{"compound": "non-crystalline In–Ga–Zn oxide with [In]:[Ga]:[Zn] = 2:3:1", "system": "In atom (bonded to 6 O at 2.16 to 2.29 Å), no defects, quench #4", "method": "DFT-r2SCAN", "remark": "such values missed their lab check, which had only other elements; a learned potential made the glass", "quadrupole coupling C_Q of ¹¹⁵In [MHz]": -116, "field-gradient asymmetry η": 0.84}
{"compound": "amorphous In-Ga oxide (In:Ga = 1:2)", "system": "In atom (bonded to 5 O; 3.81 Å from the defect) at an O vacancy with one H 3.6 Å away (charge -1; as H on metal; the missing O was bonded to 1 In and 2 Ga; the metals nearest to the vacant site are In at 1.5 Å, Ga at 1.7 Å, In at 2.5 Å, Ga at 3.0 Å and Ga at 3.3 Å)", "method": "DFT-r2SCAN", "remark": "such values missed their lab check, which had only other elements; a learned potential made the glass; metals trap two of the electrons, and in HSE06 such forms are almost never as stable as charge +1; the sign means little, as η is near 1", "quadrupole coupling C_Q of ¹¹⁵In [MHz]": -174, "field-gradient asymmetry η": 0.95}